First-principles data

We ran WC on Ga2GeTe (110) (I-42d) (slab thickness = 12.6 Å) and found that its CBM depth below vacuum is 3.95 eV.